Simulation summary

The N(O)–Si(Ga) center in monoclinic indium gallium zinc oxide (InGaZnO4) [#10] (Ga and Zn ordered in rows, charge +1, spin 1/2, on the O site with 2 Ga and 2 Zn at a mean 2.03 Å, about C1 symmetry, nucleus: In with 6 O at 2.13 to 2.28 Å, 3.26 Å from the atom with the most spin) was studied in HSE06, where its net unpaired spin inside the atomic Voronoi polyhedron equals -0.002 electrons, its s contribution to the site's PAW-sphere spin magnetisation equals -0.001 electrons and its net p-electron spin within the atom's projector augmented-wave sphere equals -0.001 electrons.
The reaction MoCl5 → MoCl4* + Cl* at a full inhibitor layer of ethanol (bound by EtOH + OH* → C2H5O* + H2O; 5.4 per nm²) on a-Al2O3 with a surface OH coverage of 7.2 per nm² (1.11 nm² surface unit cell) was studied in optB88-vdW//r2SCAN+rVV10 (remark: not checked against measurements; one patch of a glass that a learned potential made; the slab has a lower form; the top may be a constrained point on the way into the layer), where its apparent barrier (transition state vs. separated reactants) equals 0.18 eV and its E_TS(inhibited) − E_TS(uninhibited), each at its best site equals 1.76 eV.
Within PBEsol on HSE06 geometries, the F(C)–O(i) center in 4H-SiC (4H polytype, charge 0, spin 1/2, on the quasi-cubic site of C, about Cs symmetry, nucleus: C with 4 Si at 1.87 to 1.89 Å, 4.54 Å from the atom with the most spin, mean of 2 alike) (remark: probably depends on the cell's size) is found to have an isotropic ¹³C hyperfine coupling constant of 17.0 MHz, a dipolar ¹³C hyperfine coupling constant T (A∥ = a_iso + 2T) of 0.42 MHz and a net unpaired spin inside the atomic Voronoi polyhedron of 0.007 electrons.
CH2CCHCCH2(ads) → CH2CCHCCH(ads) + H(ads) on RhAl(110) with mixed Al/Rh termination was studied in rev-vdW-DF2 (remark: this method missed its lab check; the barrier may be far too high, as the path may not begin at the reactant's lowest pose), where its activation energy from the adsorbed reactant equals 0.86 eV.
Within PBE0-D3(BJ), the gas-phase reaction Ni(tmeda)Cl2 → NiCl2 + tmeda (tmeda: tetramethylethylenediamine) (remark: not checked against measurements) is found to have an enthalpy of reaction at 298 K of 224.5 kJ mol⁻¹ and an entropy change on reaction at a temperature of 298 K and a pressure of 1 bar of 181 J/(mol K).
CH3C(O)O adsorbed on the Mo(110) surface was studied in RPBE//rev-vdW-DF2 (remark: the same calculation in rev-vdW-DF2 missed its lab check), where its formation energy w.r.t. CH4(g) + H2O(g) + H2(g) equals 1.58 eV.
Within RPBE//rev-vdW-DF2, CHNHCHC adsorbed on the Ni(111) surface (remark: the same calculation in rev-vdW-DF2 missed its lab check) is found to have a formation energy w.r.t. CH4(g) + NH3(g) + H2(g) of 5.40 eV.
Within scalar-relativistic MP2, an isolated pair of neutral Co and Cu atoms (lowest electronic state found, relative to the separate atoms) (remark: not checked against measurements) is found to have a pair potential V(r) at r = 0.6 Å of 632.8 eV, a pair potential V(r) at r = 0.7 Å of 361.2 eV, a pair potential V(r) at r = 1.1 Å of 47.90 eV, a pair potential V(r) at r = 1.2 Å of 28.35 eV, a pair potential V(r) at r = 1.3 Å of 17.73 eV and a pair potential V(r) at r = 1.5 Å of 6.441 eV.
the transition state of the gas-phase reaction Si(OCH3)3(CH2CH2CH3) + Si(NH2)4 → Si(NH2)(OCH3)2(CH2CH2CH3) + Si(NH2)3(OCH3) (singlet path, step 2 of 2; second reactant: a molecular model of an amino group; surface modeled: silicon nitride) was studied in ωB97X-D3(BJ), where its distance between the Si and O atoms whose bond is broken in the reaction equals 2.63 angstrom, its Si-O MBO (bond broken on reaction) equals 0.10, its distance between the Si and N atoms whose bond is broken in the reaction equals 2.13 angstrom, its Si-N MBO (bond broken on reaction) equals 0.48, its Si–N distance (bond formed in the reaction) equals 1.77 angstrom and its Mayer bond order of the Si–N bond formed in the reaction equals 1.02.
Within ωB97M-V//r2SCAN+rVV10, the reaction O-[C3H7Cl2Si]* + Hf(NMe2)4 → O-Hf(NMe2)3* + [C3H7Cl2Si]NMe2* (Hf(NMe2)4 = tetrakis(dimethylamido)hafnium) at a full inhibitor layer of trichloro(propyl)silane (bound by Si(nPr)Cl3 + H* → SiC3H7Cl2* + HCl; 2.5 per nm²), less one molecule per cell, on a-HfO2 with a surface OH coverage of 6.7 per nm² (1.19 nm² surface unit cell) (remark: not checked against measurements; one patch of a glass that a learned potential made) is found to have an adsorbed-product state energy with respect to the isolated reactants of -1.13 eV.
H atom transfer from adsorbed (CH3)3CNH2 to the Si-terminated Mo5Si3(110) surface, leaving (CH3)3CNH* was studied in harmonic transition-state theory on r2SCAN+rVV10//rev-vdW-DF2 (remark: the same calculation in rev-vdW-DF2 missed its lab check on barriers), where its log10 of the forward rate constant in s⁻¹ at 200 °C equals 5.6, its log10 of the forward rate constant in s⁻¹ at 300 °C equals 6.8, its log10 of the forward rate constant in s⁻¹ at 400 °C equals 7.6, its log10 of the site-normalized backward rate constant in s⁻¹ at unit coverages, 300 °C equals -1.5 and its log₁₀ of the surface reaction probability per collision from the gas phase at 300 °C equals -1.5.
O vacancy in the vicinity of the a-SiO2/a-Al2O3 interface (layer: amorphous SiO2, distance from interface 1: 5.9 Å, bonded atoms: 2 Si) was studied in HSE06 (remark: one site in one model; one charge is only metastable; not converged with the cell's size; this method missed its lab check), where its vertical CTL (-1 → 0) referenced to the VBM of a-Al2O3 equals 4.06 eV, its Franck-Condon shift in the final state of the -1 → 0 charge transition equals 1.46 eV and its offset ΔQ of the potential energy minima in the configuration coordinate diagram, 0/-1 equals 5.0 amu^½ Å.
Within optB88-vdW//rev-vdW-DF2, MoO adsorbed on Si-terminated hexagonal MoSi2(10-11) (remark: the same calculation in rev-vdW-DF2 missed its lab check) is found to have a formation energy with Mo(s), H2O(g) and H2(g) as reference states of -0.61 eV.
t-phase Hf0.5Zr0.5O2 (P42/nmc) with 6.25% Sc (cation-site basis) and 1.56% compensating O vacancies (O-site basis) (coherent with the (111) plane of the polar phase at +2% biaxial strain, in its own most stable orientation, one SQS supercell (Hf15Zr15Sc2O63)) was studied in PBEsol (remark: not checked against measurements; the tetragonal cell is distorted, and is tetragonal only on average), where its shortest pseudocubic lattice parameter equals 5.079 angstrom, its intermediate pseudocubic lattice parameter equals 5.101 angstrom and its long-axis lattice parameter of the pseudocubic cell equals 5.190 angstrom.
substitutional Sr_Hf defect at the (010) 180° domain wall of Pca2_1 Hf0.5Zr0.5O2 (same tetragonal pattern in both domains, no polar-layer offset, cation species alternating by plane along [001], defect charge -2, site (0, 0, 0) of the nonpolar parent cell, wall area per defect 53 Å²) was studied in HSE06 on r2SCAN+rVV10 geometries (remark: not checked against measurements; the wall slides freely from some places; the wall is held partway through a step, so it depends on the defects' spacing; uncorrected for its images' field, which can attract the wall), where its energy of attraction between the defect and the domain wall (negative if they repel) equals 0.195 eV.
Within PW6B95-D3(BJ)//ωB97X-D3(BJ), the pre-abstraction complex for RhCl(PF3)2 + SiCl3 → Rh(PF3)2 + SiCl4 (gas phase) (2S+1 = 2) (remark: not checked against measurements) is found to have a 298 K enthalpy referenced to the isolated reactants of -185.5 kJ mol⁻¹.